Sr3MoN4 (space group Pbca); r²SCAN; calculated band gap 2.60 eV
rhombohedral PtCrO2 (space group #166); r²SCAN+U; calculated band gap 0.00 eV
monoclinic Ag4Co2F9 (space group #15); HSE; calculated band gap 0.29 eV
triclinic C18H22CoN4O16 (space group #2); HSE; calculated band gap 2.50 eV
monoclinic Rb2AmBr6 (space group #12); r²SCAN+rVV10; calculated band gap 0.23 eV
monoclinic C4H2KN3O (space group #14); r²SCAN+rVV10; calculated band gap 4.13 eV
monoclinic Ge7Si9 (space group #6); HSE; calculated band gap 0.99 eV
tetragonal Ba2Zr6BCl17 (space group #87); HSE; calculated band gap 1.74 eV
CsNbS6 (space group Cc); HSE; calculated band gap 2.67 eV
orthorhombic Ba2NiNpS5 (space group #36); HSE; calculated band gap 1.99 eV
triclinic KAg2SnBr8 (space group #2); r²SCAN+rVV10; calculated band gap 0.00 eV
trigonal CaMgPt2Si2 (space group #164); HSE; calculated band gap 0.00 eV
monoclinic KNaAgP (space group #11); r²SCAN+rVV10; calculated band gap 1.15 eV
orthorhombic germanium disulfide (space group #43); GW (G0W0@r²SCAN); calculated band gap 4.15 eV [measured: GeS2 (amorphous): optical gap = 3.2 eV (298 K, approximate)]
orthorhombic SrCoF4 (space group #40); r²SCAN+U; calculated band gap 3.91 eV
La3CoAg2 (space group Cmmm); r²SCAN; calculated band gap 0.00 eV
Zr2CuAs3 (space group P-4m2); HSE; calculated band gap 0.00 eV
monoclinic NaPbMnBr5 (space group #15); r²SCAN+U+rVV10; calculated band gap 3.62 eV
Sr2ScTaS6 (space group P21/c); r²SCAN; calculated band gap 1.25 eV
triclinic BiSbP (space group #2); r²SCAN+rVV10; calculated band gap 0.00 eV
triclinic C28H26FeN4O18 (space group #2); HSE; calculated band gap 0.00 eV
orthorhombic SrScO(BO3) (space group #62); HSE; calculated band gap 5.94 eV
tetragonal Sr4AsS2Cl (space group #139); HSE; calculated band gap 1.86 eV
orthorhombic BaSr3Si2 (space group #26); HSE; calculated band gap 0.54 eV